Computed values

- Ru2HgSi in No. 123, (110) surface, film thickness 8.3 Å: DFT-PBE work function Φ 4.7 eV